* ZrAuInSn (Pmmm): r²SCAN electronic density of states near the Fermi level (within about 0.4 eV) 0.392 states/eV per atom